formula, space group, functional, remark, result, lab value
CdSnSbP, Cc, HSE06 with spin-orbit coupling, -, "HSE06-calculated overall uniaxial share of spin polarisation at the valence band edge 87 %; HSE06 spin splitting at the conduction band minimum 22 meV; HSE06 linear spin-splitting constant α_CBM 1.49 eV Å; proportion of Rashba-type spin texture at the CB edge calculated with HSE06 93 %; proportion of conduction band edge spin polarization along one axis, HSE06 hybrid functional 73 %; overall proportion of CBM spin polarization along one axis from HSE06 73 %", -
LaSc₃Te₆, P2₁/c, HSE, -, calculated band gap 0.82 eV, -
Sc₅Ga₂O₂, Imma, r²SCAN, -, net spin moment 0.00 μB per atom, -
La₃Cu₂In₃, C2/m, r2SCAN+rVV10, -, net spin moment 0.00 μB per atom, -
Ag2InAlO4, P-3m1, r2SCANh, -, net spin moment 0.00 μB per atom, -
ε-Fe₃Ge, -, r²SCAN, -, net spin moment 1.91 μB per atom, "saturation moment per atom 1.65 μB (Ni3Sn type (D019), extrapolated to 0 K)"
wurtzite-derived Zn₃MoN₄, -, PBEsol with ACBN0's U's, -, "⟨U_p⟩ (ACBN0, most electronegative anion) 4.6 eV", -
Y₂Co₂Al, Immm, r2SCAN+rVV10, the magnetic order is undecided, net spin moment 0.00 μB per atom, -